DFT results

Within HSE12s, vanadium dioxide (VO₂) (Pbca) is found to have a maximum local spin moment of 0.862 Bohr magnetons. Within HSE, neutral interstitial Cu in lutetium fluoride (LuF₃) (Pm3̄m) (calculated in a cell of 32 atoms) (remark: doubtful: two programs disagree under PBEsol) is found to have a maximum local spin moment of 0.557 Bohr magnetons.